Formula  Symmetry  Functional  Remark  Result  lab value
Ca2Fe(BO3)2  P-1  r2SCAN+U  -  electron density-of-states effective mass 9.0 m_0; conduction band effective density of states N_c at 300 K 6.8e+20 cm⁻³; energy offset of the next same-spin conduction band 0.09 eV; effective mass of holes 19 m_0; m_h* (DOS) 15 m_0; N_V (300 K) 1.4e+21 cm⁻³  -
CoSb2-type rhodium diphosphide  -  r2SCAN  -  energy above hull (E_hull) 0.0 meV per atom; atomisation energy per atom 4.81 eV atom⁻¹; density 6.04 g cm⁻³  density 6.12 g/cm³ (arsenopyrite, 298 K)
In2ZnSr5  No. 55  r2SCAN  -  avg. Bader charge (Sr) 1.17 e; avg. Bader charge (Zn) -1.78 e; avg. Bader charge (In) -2.04 e  -
SBTi (SrBi4Ti4O15)  No. 36  r2SCAN shifted to the HSE06 gap with spin–orbit coupling  -  threshold energy for direct absorption of 1 per micrometer 4.15 eV; calculated absorption onset relative to the band gap 0.24 eV; threshold energy for direct absorption of 10 per micrometer 4.41 eV; α_dir(589 nm) 0.00 per μm; ideal PCE at 0.5 μm absorber thickness (direct transitions only) 0.0 %  -
ordered Sr0.5Ca0.5MgSn  No. 164  r2SCAN  -  PDOS(E_F) of strontium 4d orbitals per eV per atom of Sr 0.22; PDOS(E_F) of calcium 3d orbitals per eV per atom of Ca 0.12; PDOS(E_F) of tin 5s orbitals per eV per atom of Sn 0.007; PDOS(E_F) of tin 5p orbitals per eV per atom of Sn 0.11  -
Ga3Ta2Sc4C3  No. 15  r2SCAN  -  free-carrier plasma frequency 2.70 eV; rms Fermi velocity ⟨v_F²⟩^(1/2) 3.53 ×10⁵ m/s; resistivity–mean free path product (ρλ) 24.5 ×10⁻¹⁶ Ω m²; smallest principal plasma frequency 1.53 eV; maximum plasma frequency 3.19 eV; product of resistivity and electron mean free path along the most favourable axis 17.8 ×10⁻¹⁶ Ω m²  -
MnMgTl2O6  No. 146  r2SCAN  -  magnitude of the Mn spin magnetic moment with spin-orbit coupling 2.49 Bohr magnetons  -
Pd6IrBa12  No. 148  r2SCAN  -  average Bader volume per Ba atom 36.1 Å³; average Bader volume per Ir atom 44.6 Å³; average Bader volume per Pd atom 47.5 Å³  -
Ni3Co2La  No. 51  r2SCAN  -  shear elastic modulus 58.6 GPa; E 152 GPa; Poisson's ratio ν 0.29; density 8.33 g cm⁻³; bulk modulus of elasticity 120 GPa; universal anisotropy index A^U 0.29  -
Ti6RhGe2  P-62m  r2SCAN  metallic, and in good metals electrons carry most of the heat  Pugh's ductility index (B/G) 2.16; compressional wave velocity 6.05 km s⁻¹; transverse wave speed c_T 3.24 km s⁻¹; average speed of sound 3.61 km s⁻¹; characteristic Debye temperature Θ 425 K; lower limit of lattice thermal conductivity 1.1 W/(m K)  -
CsBe2HP2O8  No. 2  r2SCAN with spin–orbit coupling  -  magnitude of the valence-band spin splitting 0.00 meV; valence-band spin-splitting constant 0.00 eV Å; spin-splitting energy ΔE (CB) 0.00 meV; conduction-band spin-splitting coefficient α 0.00 eV Å  -
Rb2MoBr6  Fm-3m  HSE06  -  calculated smallest direct band-gap energy E_g,dir 1.44 eV  -
WNbTa  No. 63  r2SCAN  -  atomic volume 17.2 Å^3/atom  -
GdNdH2Cl4  No. 187  r2SCAN+rVV10  -  Gd–H nearest-neighbor distance 2.22 Å; Nd–H nearest-neighbor distance 2.22 Å; Gd–Cl nearest-neighbor distance 2.82 Å; Nd–Cl nearest-neighbor distance 2.86 Å  -
Zn3Co2Fe12O24  Imm2  r2SCAN+U  -  avg. Bader charge (Zn) 1.36 e; avg. Bader charge (Co) 1.62 e; avg. Bader charge (Fe) 1.91 e; avg. Bader charge (O) -1.26 e  -
Ga2Cs2As2O7  No. 44  r2SCAN shifted to the HSE06 gap  -  refractive index along the a axis at 589 nm 1.76; refractive index n along [010] at λ = 589 nm 1.72; refractive index n in the crystallographic c direction at λ = 589 nm 1.76  -
Cu7Zn  Fm-3m  r2SCAN  -  free-carrier plasma frequency 8.54 eV; rms Fermi velocity ⟨v_F²⟩^(1/2) 10.7 ×10⁵ m/s; resistivity–mean free path product (ρλ) 7.43 ×10⁻¹⁶ Ω m²  -
Cr2CaP2  No. 139  r2SCAN  -  resistivity–mean free path product along the worst axis 57.2 ×10⁻¹⁶ Ω m²  -
Ru3MoV4  No. 47  r2SCAN with spin–orbit coupling  -  MAE/V 0.020 MJ/m³; anisotropy energy E_ani 0.0034 meV per magnetic atom; spin-only saturation magnetization μ₀M_s 0.15 T  -
Fe3VP6O24  No. 146  r2SCAN+U  -  atomic volume 13.0 Å^3/atom  -
InPt2Ba2  No. 15  r2SCAN  -  total DOS at the Fermi energy calculated with SOC 0.30 per eV per atom  -
BaLa3Ag4  P4/mmm  r2SCAN  -  formation energy from the elements -0.22 eV atom⁻¹  -
TiBi2K3Te6  No. 12  r2SCAN+rVV10 shifted to the HSE06 gap  -  calculated absorption onset relative to the band gap 0.06 eV; threshold energy for direct absorption of 10 per micrometer 1.82 eV; α_dir(589 nm) 2.9 per μm; ideal PCE at 0.5 μm absorber thickness (direct transitions only) 26.5 %  -
Y3Pd4P4  Immm  r2SCAN  -  L* value 71; CIE 1976 a* coordinate -2; CIE 1976 b* coordinate 2; metric chroma C*_ab 3  -